## stibnite Sb2S3, Sn atom occupying a S lattice site (Sn(S)), on the 4c site with 3 Sb neighbours at a mean 2.75 Å
HSE06 results
nearest-neighbour Sn–Sb distance, charge state -2: 2.83 Å
Δr(Sn) from the lattice site, q = -2: 0.27 Å